PBEsol run on rutile GeO2 [P42/mnm], Cl migration by the vacancy mechanism, path: the lowest for long-range travel, on O's site, paired with a vacancy of O, charge +3 (remark: the pair may not be bound; a rival form or path lies close; not checked against measurements) finished: migration volume (positive if pressure raises the barrier) = 1.7 Å³, slope of the migration barrier with tensile biaxial strain in the (001) plane = -16 meV/%, slope of the migration barrier with tensile strain under uniaxial stress along [100] (minimum over orientations) = -38 meV/%, slope of the migration barrier with tensile strain under uniaxial stress along [100] (maximum over orientations) = 30 meV/%